Computed values

reaction In(OH)2(H2O)-PH2 + CH3COOH (aq, In-P cleavage, InP cluster model), 3 further explicit waters, etchant at 1 mol/L, a path on which the metal first binds the new group by r2SCAN-D4/SMD//B3LYP-D4 (remark: this method missed its lab check; includes the metal's uptake of water; the metal may hold too few waters) → Gibbs free energy of association of the separated reactants into the reactant complex at 25 °C -24.2 kJ/mol, Gibbs energy of the first transition state relative to the separated reactants (2 In-O bonds form, 25 °C) 26.1 kJ/mol, relative Gibbs energy of intermediate 1 (bond intact, new group other than H2O on the metal center, 25 °C, separated reactants = 0) -53.3 kJ/mol, Gibbs free energy of TS2 (3 H transfers) relative to the separated reactants at 25 °C 32.2 kJ/mol, G(INT2) − G(separated reactants) at 25 °C (bond intact, new non-aqua ligand on the metal) -16.1 kJ/mol, Gibbs energy ΔG of the In–O bond-breaking transition state TS3 at 25 °C referenced to infinitely separated reactants -2.4 kJ/mol